Calculated properties

Compound, Symmetry, Functional, ΔE_mix vs. Fm3̄m Rb₆OTe₂ and Fm3̄m K₆OTe₂ [meV per atom]
orthorhombic K₃Rb₃OTe₂, "Fmm2, orthorhombic", MS0, 4.017